Calculated properties

underdense amorphous InGaZnO4 of density 5.53 g/cm³, O atom (bonded to 2 In and 1 Ga; 3.71 Å from the defect) at interstitial H (charge -1; as a hydroxyl; nearest metals In at 2.5 Å, In at 2.7 Å, Zn at 2.7 Å, In at 2.7 Å and In at 2.9 Å) | HSE06 on r²SCAN geometries (remark: such values missed their lab check; a learned potential made the glass; metals trap two of the electrons, and in HSE06 such forms are almost never as stable as charge +1; includes a lasting rearrangement of the glass) | quadrupole coupling C_Q of ¹⁷O 5.99 MHz
SiO2(101) (α-cristobalite, single SiOH: 4.9 nm⁻²), N atom (in C6H21HfN3O4Ta; bonded to 2 C and Hf; one of 3 alike) of the adsorbed product of the step Ta-O-H* + Hf(NMe2)4 → Ta-O-Hf(NMe2)3* + HNMe2 (earlier: TaCl5 binds at O-H and loses Cl as HCl, then H2O replaces the grafted group's Cl with OH, releasing HCl (four times)), at a coverage of 0.61/nm² | HSE06 ΔSCF on r²SCAN+rVV10 geometries (remark: its lab check passed, but had no case like this; the product may have lower forms) | core-level N 1s binding energy (from the vacuum level of the adsorbate-free surface, calibrated to one measured line) 403.15 eV
the reaction Ru(Me-amd)* + O* → Ru* + CH3NC(CH3)(O)NCH3* on Ru(0001), Me-amd: N,N'-dimethylacetamidinate | harmonic transition-state theory on RPBE//rev-vdW-DF2 (remark: the saddle is only one stage's, and another may be higher; DFT didn't follow the whole path) | log10 of the forward rate constant in s⁻¹ (200 °C, per site at unit coverages) -13.0 | log10 of the forward rate constant in s⁻¹ (300 °C, per site at unit coverages) -8.7 | log10 of the forward rate constant in s⁻¹ (400 °C, per site at unit coverages) -5.6 | log10 of the backward rate constant in s⁻¹ (300 °C, per site at unit coverages) 2.2